## amorphous InGaZnO4 of low density (4.75 g/cm³), metal with a share of the trapped electrons at an O vacancy holding one H (charge -1; with two electrons trapped on metals)
LAK on r2SCAN geometries results
remark: such values missed their lab check, which had only other elements; a learned potential made the glass; some sites may ionize in a larger cell; some sites aren't minima in HSE06; some sites include a lasting rearrangement of the glass; most sites are probably less stable than at charge +1
mean magnitude of the ¹¹⁵In quadrupolar coupling constant C_Q over 26 sites where that atom is In: 286 MHz
¹¹⁵In C_Q magnitude (min. of 26 In sites): 110 MHz
largest absolute ¹¹⁵In quadrupole coupling constant C_Q among 26 sites where the atom is In: 437 MHz
¹¹⁵In C_Q magnitude std. dev. (1σ, 26 In sites): 92 MHz
¹¹⁵In NMR quadrupolar coupling magnitude abs(C_Q), averaged over the 5 sites with 2 In–O bonds each: 354 MHz
¹¹⁵In NMR quadrupolar coupling magnitude abs(C_Q), averaged over the 9 sites with 3 In–O bonds each: 322 MHz